Computed values

Q: What does r2SCAN give for TaIrSi in Pnma, no. 62?
A: The calculated bandgap is 0.00 eV.

Task: estimate the r2SCAN+rVV10 result for the (10-17) surface of Ca2NBr in R-3m.
Answer: E$_{surf}$ 0.70 J/m²

Task: estimate the r2SCAN result for the (11$\bar{2}$1) surface of NaBaBi in P$\bar{6}$2m, no. 189.
Answer: E$_{surf}$ 0.50 J/m²

Task: estimate the HSE06 result for trigonal KLiSO$_{4}$.
Answer: calculated direct band gap 7.35 eV